[r2SCAN] Zr4Ag4AlGa3 in Imm2: density of states within about 0.4 eV of the Fermi level = 0.583 states/eV per atom, highest zone-centre vibration of the computed cell = 317.7 cm⁻¹
[DD-RSH-CAM] CaRe2O8 (calcium perrhenate) in P-3m1, fixed CaMn2O8 cell: computed smallest direct gap = 7.588 eV